crystal; space group; system; theory; remark; result; observed
Mn3CoP3; P4/nmm; -; r2SCAN+rVV10; -; formation energy -0.52 eV per atom; -
Bi3NiO6; P63/mcm; -; r2SCAN+U+rVV10; the magnetic order is undecided; net magnetic moment 0.25 μB per atom; -
thorium monocarbide; C2/m; -; DFT (r2SCAN); -; "density 10.13 g/cm³; energy above competing phases -9 meV/atom; cohesive energy 7.21 eV/atom; states at Fermi level 0.35 per eV per atom"; ThC (cubic, Fm-3m): density = 10.6 g/cm³ (298 K), cohesive energy = 7.35 eV per atom (atomization energy from thermochemical data at 298 K)
Fe2CuGe; P63/mmc; -; DFT (r2SCAN); -; volume 13.3 Å³ per atom; -
Mn2Ti3N5; P4/nmm; -; DFT (r2SCAN); -; formation energy -1.38 eV per atom; -
ZnGaAlO4; C2/m; -; DFT (r2SCAN); -; net magnetic moment 0.00 μB per atom; -
LuMnC; P42/mmc; -; DFT (PBEsol); -; volume 14.4 Å³ per atom; -
CrHfTiO7; R-3; -; r2SCAN+rVV10; -; volume 12.9 Å³ per atom; -
CaSnTa2O8; C2/c; spin polarization neglected; r2SCAN+rVV10; -; volume 12.1 Å³ per atom; -
CuMg2NiO4; I4/mcm; -; r2SCAN+U; -; formation energy -2.02 eV per atom; -
magnesium metasilicate; Cc; -; DFT (r2SCAN); -; net magnetic moment 0.00 μB per atom; -
MnGa2Si3; P21/c; -; DFT (r2SCAN); -; "density 5.38 g/cm³; energy above competing phases 135 meV/atom; cohesive energy 3.80 eV/atom; states at Fermi level 0.21 per eV per atom"; -